Computed values

hexagonal Mo-Ru compound MoRu (#187), (11-20) facet, 6.8 Å film
functional: PBEsol
average DOS within approximately ±0.2 eV of the Fermi level: 1.157 states/eV per atom

α-sodium disulfide
functional: PBEsol
highest zone-center phonon frequency of the computed cell: 468.4 1/cm

gamma-indium monoselenide
functional: PBE+D3(BJ)
E_form: -0.48 eV atom⁻¹
experimental value: formation enthalpy -118 kJ/mol (rhombohedral, 298 K)

orthorhombic cobalt nickel germanide (CoNiGe2) (#26), (010) facet, 11.7 Å film
functional: r2SCAN
average DOS within approximately ±0.2 eV of the Fermi level: 0.343 states/eV per atom